Task: estimate the r²SCAN result for MgAg$_{2}$SrF$_{6}$ (No. 14).
Answer: volume per atom 14.3 Å³ per atom

Task: estimate the r²SCAN result for SnHgYb (No. 186).
Answer: volume per atom 25.7 Å³ per atom

Task: estimate the r2SCAN+rVV10 shifted to the HSE06 gap result for HfBi$_{2}$S$_{5}$ (No. 63).
Answer: refractive index n along [100] at λ = 589 nm 3.81, refractive index along the b axis at 589 nm 3.35 and refractive index at 589 nm for light polarized along c 3.91

Task: estimate the r²SCAN result for Ni$_{2}$Sc$_{5}$Te$_{2}$ (No. 62).
Answer: E$_{f}$ -0.84 eV per atom